DFT-r2SCAN run on amorphous phase of In-Ga-Zn-O with 3:2:1 cation stoichiometry, O atom (bonded to 2 In, 1 Ga and 1 Zn at 1.89 to 2.28 Å), pristine structure from quench run 5 (remark: such values missed their lab check; a learned potential made the glass) finished: oxygen-17 quadrupolar coupling C_Q = -2.56 MHz, asymmetry parameter of the nuclear quadrupole interaction = 0.87
PBEsol ΔSCF on HSE06 geometries run on amorphous In3GaZn2O8 with an amorphous HfO2 overlayer, O atom (bonded to 1 H at 0.98 Å, 1 Zn at 1.99 Å and 1 Hf at 2.12 Å; bonded to the added H; 0.1 Å into the amorphous HfO2 from the interface) at an O vacancy with added 2 H (charge +4; at the interface) in a stack (remark: atoms' shifts narrowly missed their lab check; one small model of the interface; includes a wider rearrangement of the stack; the passivant doesn't stay bonded at the defect) finished: change in the same atom's O 1s binding energy on introducing the defect = 2.01 eV, O 1s binding-energy shift excluding final-state screening, vs. the same atom with no defect = 1.40 eV, final-state relaxation contribution to the O 1s BE shift vs. the same atom with no defect = 0.61 eV
rev-vdW-DF2 run on RuCp2 adsorbed on Al-terminated RuAl(100) precovered with 2.5 (Cp) per nm², 1.61 nm² cell finished: longest intra-adsorbate Ru-C bond length = 2.19 angstrom, max. C-C bond length (adsorbate) = 1.44 angstrom
PBEsol ΔSCF on r²SCAN+rVV10 geometries run on bare, unpassivated amorphous Al2O3, O atom (in C2H5O; bonded to C, and to Al of the surface; accepting an H bond from O) of reacted EtOH (split into C2H5O (on Al) and H (on O)), adsorption density 0.90 nm⁻² (remark: not checked against measurements; one small patch, and a learned potential made the glass; other products may be lower) finished: O 1s core-level shift relative to O bonded to H and C in gaseous EtOH = -1.65 eV